1. unsupported slab model of β-Ga2O3(100) built from 6 cation layers of the C2/m crystal, 2×1 periodicity, unpassivated, Sc substituted for Ga at 1 per 35 Å² cell in cation layer 1 from the surface, orientation indexed to a = 12.2 Å, b = 3.0 Å, c = 5.8 Å: PBEsol on r²SCAN+rVV10 geometries (remark: the same calculation in r2SCAN+rVV10 missed its lab check) segregation energy relative to the film centre, negative if favourable -0.170 eV per Sc
2. polar o-phase (Pca21) Hf0.5Zr0.5O2 (001) film with 6 layers of metal ions and vacuum on both sides, polar axis c, Hf and Zr in alternating planes, 1×2 cell, with 2 OH⁻ on the positive face and 2 H⁺ on the negative face, doped with 2 Sc for Hf and 1 O vacancy per 53 Å² cell, dopants in the outermost cation layer at the positive face: r²SCAN on r²SCAN+rVV10 geometries (remark: the same calculation in r2SCAN+rVV10 missed its lab check; includes a lasting rearrangement of the host; includes a rearrangement of a face with the dopants in the middle) segregation energy relative to the film centre, negative if favourable -0.097 eV per Sc